AgSbF6 (space group Fm-3m, No. 225); DFT-r2SCAN; mean electron mass 0.60 electron masses
ordered NaTa0.25Nb0.75N2 (space group R-3m, No. 166); r²SCAN shifted to the HSE06 gap; refractive index at 589 nm (across c) 3.76; refractive index at 589 nm (along c) 2.60
Sr3Mg4Ge4 (space group Immm, No. 71); DFT-r2SCAN; calculated band gap 0.00 eV
Tl2URu3O12 (space group P1); DFT-r2SCAN; mean Bader basin volume (Tl) 30.2 Å³; mean Bader basin volume (U) 14.4 Å³; mean Bader basin volume (Ru) 9.7 Å³; mean Bader basin volume (O) 13.8 Å³
ScPd3Ga (space group Cmcm); DFT-r2SCAN (remark: elastically unstable); elastic constant (C11) 213 GPa; elastic constant (C12) 130 GPa; elastic constant (C13) 78.3 GPa; elastic constant (C22) 186 GPa; elastic constant (C23) 136 GPa; elastic constant (C33) 213 GPa
Na2Si3O7 (space group P21/c); r²SCAN shifted to the HSE06 gap; refractive index at 589 nm (at 42° from a) 1.50; refractive index at 589 nm (along b) 1.51; refractive index at 589 nm (at 11° from c) 1.52
MnFe7 (space group I4/mmm, No. 139); DFT-r2SCAN; colour CIELAB (L*) 75; colour CIELAB (a*) 0.00; colour CIELAB (b*) 3; colour CIELAB (C*) 3
Y6SiAs2S3 (space group C2/m); DFT-r2SCAN; colour CIELAB (L*) 59; colour CIELAB (a*) 2; colour CIELAB (b*) -3; colour CIELAB (C*) 3
SrLa2Fe6Si6 (space group I4/mmm); DFT-r2SCAN; electrons per atom (filled shells, Si 3p) 3.2; band centre from the Fermi level (filled shells, Si 3p) -2.90 eV
Ti3Ni2Zn3 (space group P-62m, No. 189); DFT-r2SCAN (remark: metallic, and in good metals electrons carry most of the heat); bulk over shear modulus 2.40; longitudinal sound speed 5.66 km/s; transverse sound speed 2.93 km/s; mean sound speed 3.28 km/s; Debye temperature 402 K; minimum lattice thermal conductivity 1.1 W/(m K)
SrZrIr2Al (space group I-4m2, No. 119); DFT-r2SCAN; states at the Fermi level per eV per atom of its element (Sr 4d) 0.35; states at the Fermi level per eV per atom of its element (Zr 4d) 0.64; states at the Fermi level per eV per atom of its element (Ir 5d) 0.28; states at the Fermi level per eV per atom of its element (Al 3p) 0.27
CdGaAsS (space group R3m, No. 160); DFT-r2SCAN; nearest neighbours (Ga–S) 2.33 Å; nearest neighbours (Ga–As) 2.46 Å; nearest neighbours (Cd–S) 2.56 Å